First-principles data

We ran transition-state theory on HSE06-D3(BJ)//r2SCAN+rVV10 on the reaction (O)2GaMe* + H2O → (O)2Ga(OH)* + CH4 (co-reactant's ligand exchange; following O-H* + GaMe3 → O-GaMe2* + CH4 and then O-H* + O-GaMe2* → (O)2GaMe* + CH4; the grafted Ga is bonded to two O of the surface) on a-SiO₂ at a surface coverage of 4.1 OH/nm² (calculated in a cell of 1.45 square nanometers) (remark: r2SCAN+rVV10 missed its lab check on barriers; one patch of a glass that a learned potential made) and found that its log10 of the number of barrier crossings per second per free site from the gas at 1 Torr and 200 °C is -5.2, its log10 of the number of barrier crossings per second per free site from the gas at 1 Torr and 300 °C is -3.9, its log10 of the number of barrier crossings per second per free site from the gas at 1 Torr and 400 °C is -2.9, its log_10 k(100 °C) for barrier crossing by the adsorbed reactant (k in s⁻¹) is -8.9, its log_10 k(200 °C) for barrier crossing by the adsorbed reactant (k in s⁻¹) is -4.3 and its log_10 k(300 °C) for barrier crossing by the adsorbed reactant (k in s⁻¹) is -1.3.